Calculated properties

Formula & Symmetry & Theory & Result \\
\hline
ZrSe2 & R-3m & r2SCAN+D3(BJ) & elastic stiffness constant C33 34.70 GPa; elastic stiffness constant C44 3.96 GPa; isotropic Poisson ratio (VRH) 0.282 \\
NbCr3Al2C2 & P3m1, no. 156 & DFT (r2SCAN) & elastic stiffness constant C33 349.5 GPa; elastic stiffness constant C44 150.2 GPa; isotropic Poisson ratio (VRH) 0.214; speed of sound (longitudinal, polycrystalline) 8.106 km/s; shear sound speed (polycrystalline) 4.890 km/s; Debye temperature (elastic) 706.1 K \\
LuPo & P63/mmc & DFT (PBEsol) & elastic stiffness constant C33 94.57 GPa; elastic stiffness constant C44 32.56 GPa; isotropic Poisson ratio (VRH) 0.298; speed of sound (longitudinal, polycrystalline) 2.924 km/s; shear sound speed (polycrystalline) 1.570 km/s; Debye temperature (elastic) 169.4 K \\
ordered Zr0.5Hf0.5Ga2 & P6/mmm, no. 191 & DFT (PBEsol) & elastic stiffness constant C33 162.6 GPa; elastic stiffness constant C44 84.89 GPa; isotropic Poisson ratio (VRH) 0.251; speed of sound (longitudinal, polycrystalline) 4.984 km/s; shear sound speed (polycrystalline) 2.876 km/s; Debye temperature (elastic) 369.0 K \\